compound; space group; method; compression modulus [GPa]
Ni5Al6; Immm; GGA-PBEsol; 155